Computed values

Zn4SO3 in P-43m, #215, point defect N_{O}, 1 out of 12 by DFT (PBE) → net spin moment of the cell 1 μB, largest spin moment on one atom 0.326 μB
ordered Cd0.5Hg0.5Te in R3m, #160, point defect V_{Hg}⁰, supercell size: 28 atoms by WC (remark: doubtful: the moment doesn't fit the electron count, so bands are partly filled on this k-mesh) → net spin moment of the cell 0.577 μB, largest spin moment on one atom 0.073 μB
In2AlP2Sb in I-4m2, #119, point defect Pb_{In}, 1 out of 10 by DFT (PBE) (remark: doubtful) → net spin moment of the cell 0.241 μB, largest spin moment on one atom 0.021 μB
ordered Ge0.5Si0.5O2 in P2/c, #13, point defect V_{Si}⁰, supercell size: 24 atoms by DFT (r2SCAN) → net spin moment of the cell 4 μB, largest spin moment on one atom 0.567 μB
PtS2, point defect Al_{Pt} in a sheet, Al doping level: 25% by revTPSS (remark: doubtful: the moment doesn't fit the electron count, so bands are partly filled on this k-mesh) → net spin moment of the cell 0.844 μB, largest spin moment on one atom 0.074 μB
In3Ga2AlN6 in P3m1, #156, point defect Zn_{In} (site 1 of 3), Zn doping level: 11.1% by DFT (PBEsol) (remark: doubtful) → net spin moment of the cell 0.251 μB, largest spin moment on one atom 0.052 μB
anatase (TiO2), point defect V_{O}⁰, supercell size: 30 atoms by DFT-LDA → net spin moment of the cell 0.000 μB, largest spin moment on one atom 0.000 μB
HfWO5 in Pmm2, #25, point defect N_{O} (site 6 of 6), N doping level: 10% by DFT (PBEsol) → net spin moment of the cell 1.061 μB
Tl3Cl2I in P-6m2, #187, point defect V_{I}⁰, supercell size: 24 atoms by DFT (PBEsol) (remark: doubtful) → net spin moment of the cell 0.108 μB, largest spin moment on one atom 0.013 μB
rutile SnO2 in P42/mnm, #136, point defect V_{Sn}⁰, supercell size: 24 atoms by DFT (r2SCAN) → net spin moment of the cell 4 μB, largest spin moment on one atom 0.574 μB
ordered MgSn0.5Si0.5N2 in I-4, #82, point defect O_{N}, 1 out of 16 by DFT (PBE) (remark: doubtful: the moment doesn't fit the electron count, so bands are partly filled on this k-mesh) → net spin moment of the cell 0.779 μB, largest spin moment on one atom 0.185 μB
NbOCl3 in P-421m, N substituting for O, 25% N by hybrid DFT (HSE06) → net spin moment of the cell 1 μB, largest spin moment on one atom 0.737 μB